Computed values

At the r²SCAN level, an O atom (bonded to 1 In, 1 Ga and 1 Zn; to 2 In and 1 Ga without the defect; 2.86 Å from the defect) at an O vacancy holding one H (charge -1; as H on metal; the missing O was bonded to 1 In, 1 Ga and 1 Zn; nearest metals Ga at 1.8 Å, Zn at 1.9 Å, In at 2.6 Å, Ga at 2.8 Å and Ga at 3.4 Å) in a-InGaZnO₄ (low density, 5.53 g/cc) (remark: not checked against measurements; a learned potential made the glass; metals trap two of the electrons, and in HSE06 such forms are almost never as stable as charge +1; without the cell's charged background, about 0.2 eV higher per unit of positive charge; with the core hole its sign may differ) shows an O 1s binding energy shift without final-state effects, relative to the O average in the defect-free film of 0.04 eV and an O 1s binding energy shift in the initial-state approximation, relative to the same atom without the defect of -0.46 eV.